DFT results

Compound	Space group	System	Method	Result	measured
InAlO3	Pm-3m	-	GGA-PBE	calculated density 6.158 g/cm3; ⟨d$_{NN}$⟩ 2.010 Å; a-axis length 3.713 Å; mean bond length between the In site and its 12 nearest neighbours 2.625 Å	-
ordered Ga$_{0.5}$Al$_{0.5}$N	P3m1, #156	P3m1 ordered phase, 38% dissimilar pairs	GGA-PBE	calculated density 4.624 g/cm3; ⟨d$_{NN}$⟩ 1.923 Å; a-axis length 3.172 Å; c 20.56 Å	-
Hg (mercury)	P6$_3$/mmc, #194	-	GGA-PBEsol	calculated density 14.05 g/cm3; ⟨d$_{NN}$⟩ 3.205 Å; c 5.203 Å; mean bond length between the Hg site and its 12 nearest neighbours 3.225 Å	Hg (solid, R-3m): density 14.19 g/cm³ (solid, below melting point)
GeTiO4	F-43m	-	GGA-PBEsol	calculated density 2.224 g/cm3; ⟨d$_{NN}$⟩ 1.761 Å; a-axis length 8.198 Å; mean bond length between the Ti site and its 4 nearest neighbours 1.796 Å	-